Calculated properties

We ran DFT-HSE06 on CaHgAl4Ge2 (No. 166) and found that its computed bandgap energy is 0.00 eV.
We ran RPA@r2SCAN on H3PSe4 (No. 8) and found that its formation enthalpy is 0.03 eV per atom.
We ran DFT-r2SCAN on RuPd4Zn5 (No. 123) and found that its mean atomic volume is 13.9 Å³ per atom.
When Ti2NbTe4 (No. 12) is calculated with DFT-r2SCAN, the formation enthalpy is -0.71 eV per atom.
We ran DFT-PBEsol on CeZnIn (P63/mmc) (remark: doubtful) and found that its mean density of states in a window of roughly ±0.2 eV centred on EF is 2.281 states/eV per atom.
When Ni2Au2Sn3 (No. 38) is calculated with DFT (LDA), the mean density of states in a window of roughly ±0.2 eV centred on EF is 0.552 states/eV per atom.
When Ni2FeCo (I-4m2) is calculated with DFT (LDA), the mean density of states in a window of roughly ±0.2 eV centred on EF is 1.056 states/eV per atom, the Fermi velocity averaged over the Fermi surface is 2.422 10⁵ m/s, the spin polarization P close to the Fermi level is -54.08 %, the largest local spin magnetic moment μ_spin is 2.476 μB, the magnetocrystalline anisotropy per atom (positive favours an easy axis over an easy plane) is 0.014 meV atom⁻¹ and the magnetocrystalline anisotropy energy density (positive for an easy axis) is 0.227 MJ/m³. Measurements on Fe0.25Co0.25Ni0.5 (alloy, Fm-3m) find a magnetic anisotropy constant of 0.0004 MJ/m³ (293 K, K1; composition in %).
When LaZnAl2Si (No. 107) is calculated with HSE03, the mean density of states in a window of roughly ±0.2 eV centred on EF is 0.430 states/eV per atom.
We ran DFT-PBEsol on ordered In0.6Al0.4P0.6Sb0.4 (No. 44) (+1% uniaxial strain along [100]) and found that its mean atomic volume is 26.7 Å³ per atom.
When Ni2CoAl4 (No. 123) is calculated with DFT-PBEsol, the minimum optical phonon frequency ω_min at the Γ point (imaginary modes negative) is 171.2 cm⁻¹.
We ran DFT-HSE06 on rock-salt GaN (-1.5% biaxial strain in the (110) plane) and found that its computed bandgap energy is 1.93 eV. When unstrained GaN (phase not stated) is measured, the band gap is 3.5 eV (direct, at low temperature).
We ran DFT-r2SCAN on LaScAl2O6 (P4/mmm) and found that its reciprocal of the direction-averaged inverse hole effective mass is 0.787 m_0.
When GeMgSe2 (No. 36) is calculated with DFT-PBEsol, the mean atomic volume is 25.2 Å³ per atom.
When AuNi4 (Immm) is calculated with EAM (force field), the B0 is 145 GPa.
When GdMnRuGa2 (No. 119) is calculated with PET-OMat-S (machine-learned potential), the formation enthalpy is -0.38 eV per atom.
When hexagonal Co2Ge (No. 194) is calculated with DFT-PBEsol, the mean atomic volume is 11.1 Å³ per atom.